Q: What does r2SCAN+D3(BJ) give for thiourea (CH4N2S) phase VI (at 1 GPa)?
A: The hole mass (harmonic mean over directions) is 1.883 m_e.

Q: What does PET-OMat-S (machine-learned potential) give for tetragonal HfCr2In [P4/mmm] (remark: not the ground state)?
A: The volume is 17 Å³ per atom.

Task: estimate the HSE06 result for triclinic Ag2Al2S2TeSe [P1] (P1 order with 50% unlike pairs).
Answer: energy relative to the P1 order with 67% unlike pairs 184.6 meV/atom

Q: What does PBEsol give for NaSc2NbO6 [R3]?
A: The formation energy is -3.1 eV per atom.